Simulation summary

Boltzmann equation in PET-MAD, on a structure that the potential relaxed and DFT didn't predicts that rhombohedral Cs3Mo2N5 (R-3c, #167) (temperature: 300) has an orientationally averaged κ_ph at T = 300 K from the BTE with MLIP force constants of 0.81 W/m·K, a highest principal lattice thermal conductivity at 300 K from the Peierls–Boltzmann equation with a machine-learned force field of 1.21 W/m·K, a min. principal κ_L (300 K, BTE, MLIP) of 0.62 W/m·K, a ratio of κ_L along the most conductive direction to that along the least conductive at 300 K (Boltzmann transport, ML interatomic potential) of 1.97, a mean lattice contribution to the thermal conductivity at 300 K with all elements monoisotopic (Boltzmann equation, machine-learnt potential) of 0.81 W/m·K and a mode-averaged relative phonon linewidth ⟨Γ/ω⟩ (MLFF + BTE, 300 K) of 7.42 %. Boltzmann equation in PET-MAD, on a structure that the potential relaxed and DFT didn't gives trigonal AlSiCN (P3m1, #156) (temperature: 300, grain: 20) an orientationally averaged κ_ph at T = 300 K from the BTE with MLIP force constants of 233.42 W/m·K, a highest principal lattice thermal conductivity at 300 K from the Peierls–Boltzmann equation with a machine-learned force field of 255.14 W/m·K, a min. principal κ_L (300 K, BTE, MLIP) of 189.96 W/m·K, a ratio of κ_L along the most conductive direction to that along the least conductive at 300 K (Boltzmann transport, ML interatomic potential) of 1.34, a mean lattice contribution to the thermal conductivity at 300 K with all elements monoisotopic (Boltzmann equation, machine-learnt potential) of 242.93 W/m·K and a mode-averaged relative phonon linewidth ⟨Γ/ω⟩ (MLFF + BTE, 300 K) of 0.18 %.